reaction AlH2(EtCp)* → AlH(EtCp)* + H* on Al-terminated NiAl(100)
functional: rev-vdW-DF2
remark: this method puts whole depositions too far uphill; an adsorbate's ring lies on the surface, and has nearly left its metal
reaction energy (each species adsorbed separately): -0.08 eV

gas-phase ligand exchange between Sb(N(CH₃)₂)3 and BH₃ yielding SbH(N(CH₃)₂)2 and BH₂N(CH₃)₂
functional: PW6B95-D3(BJ)//ωB97X-D3(BJ)
remark: not checked against measurements
activation enthalpy at 298 K (from separated reactants, singlet path): -112.1 kJ/mol

a bilayer of GaSe-type GaInSe2 (Se-Ga-In-Se from the bottom) on GaSe-type GaInSe2 (Se-In-Ga-Se from the bottom) in AbbA CbbC stacking, sites lettered from the bottom, anions in capitals
functional: HSE06-D3(BJ) on r2SCAN+rVV10 geometries
remark: not checked against measurements; sensitive to the layer spacing, which this method didn't relax
energy relative to AbbA BaaB stacking: -11.09 meV per unit cell

OsAl in Pm-3m, free-standing 1.21 nm diameter [110] nanowire, 36 atoms per repeat, as Al18Os18
functional: PBEsol + non-self-consistent spin-orbit coupling on rescaled r2SCAN geometries
remark: functionals differ widely on its moments; run without spin, though it may be magnetic
density of states at the Fermi level: 0.739 states/(eV atom)